crystal	symmetry	system	method	formation energy from the elements [eV per atom]	lab value
Ca₂PdSb	Cmcm, orthorhombic	spin-restricted	r²SCAN+rVV10	-0.74	-
GaVWO₇	Pm, monoclinic	-	PBE	-2.09	-
A-type Y₂O₃	-	-	r²SCAN+rVV10	-3.88	Y2O3 (Ia-3): formation enthalpy -1906.7 kJ/mol
CuNiBr4	Pmn21	-	r²SCAN+U+rVV10	-0.51	-
LaHfSbO6	P312	-	PBE	-2.68	-
TiCoB	Pnma, orthorhombic	-	r²SCAN	-0.62	-
La₂PuCu₂	P4/mbm, tetragonal	-	PBE	-0.06	-
1T-TaTe₂	P3̄m1, trigonal	-	r²SCAN+rVV10	-0.39	-
Li₃Sc₂Mg₂B₂	P6̄m2, hexagonal	-	r²SCAN	-0.30	-
CaFe6P4	Amm2	-	r²SCAN	-0.44	-
CeGdNi₄	F4̄3m, cubic	-	r²SCAN	-0.31	-
SrGdH₄	P4/mmm, tetragonal	-	r²SCAN	-0.65	-